First-principles data

| Compound | Case | Theory | Remark | Result |
|---|---|---|---|---|
| perovskite polymorph of LaLuO₃ | coherently strained (111) film, biaxial ε∥ = +2%, P21/c symmetry | DFT (PBEsol) | not checked against measurements | minimum Γ-point optical phonon wavenumber (20-atom cell, without LO/TO splitting) 77 1/cm; highest optic-mode wavenumber at the Brillouin-zone centre (cell of 20 atoms, LO–TO splitting omitted) 624 1/cm |
| rock-salt MgO co-substituted on the Mg site by 1 Zr and 2 Li in 16 formula units | lowest-energy arrangement identified, zero stress, space group Cm (No. 8) | DFT (PBEsol) | not checked against measurements | minimum Γ-point optical phonon wavenumber (32-atom cell, without LO/TO splitting) 175 1/cm; highest optic-mode wavenumber at the Brillouin-zone centre (cell of 32 atoms, LO–TO splitting omitted) 678 1/cm |
| (Sc, Nb) co-doped SrZrO₃ perovskite (1 Sc and 1 Nb on Zr sites per 8 f.u.) | stress-free P1̄ cell, most stable atomic arrangement found | DFT (PBEsol) | not checked against measurements; its force constants are noisier than usual | minimum Γ-point optical phonon wavenumber (40-atom cell, without LO/TO splitting) 69 1/cm; highest optic-mode wavenumber at the Brillouin-zone centre (cell of 40 atoms, LO–TO splitting omitted) 784 1/cm |